Calculated properties

1. tetragonal TaWV<sub>2</sub>Ge<sub>2</sub> [P4mm, #99]: mBEEF mean atomic volume 14.5 Å^3/atom